Calculated properties

InAlP$_2$ in P$\bar{4}$m2, Y on the Al site (YAl), using elemental reference phases for the atomic chemical potentials | HSE06 (remark: a hybrid suits this metal reservoir poorly; not checked against measurements) | formation energy for E$_F$ in the middle of the band gap -0.50 eV | stable charge state q at midgap E$_F$ 0.00 e | formation energy at the VBM for charge state 0 -0.50 eV
GaAlSb$_2$ in P$\bar{4}$m2, Ag on the Al site (AgAl), ordered alloy, chemical potentials referenced to the elemental phases | rev-vdW-DF2 with HSE06 band edges (remark: not checked against measurements) | formation energy for E$_F$ in the middle of the band gap 1.71 eV | stable charge state q at midgap E$_F$ -2 e
InAl3As4 in P-43m, Sr on Al's site, an ordered alloy, with the pure elements as reservoirs | r²SCAN with HSE06 band edges (remark: not converged with the cell's size; not checked against measurements) | formation energy for E$_F$ in the middle of the band gap 0.72 eV | stable charge state q at midgap E$_F$ -1 e
cubic CdTe, B on the Cd site (BCd), using elemental reference phases for the atomic chemical potentials | rev-vdW-DF2 with HSE06 band edges (remark: not checked against measurements) | formation energy for E$_F$ in the middle of the band gap 2.52 eV | stable charge state q at midgap E$_F$ 1 e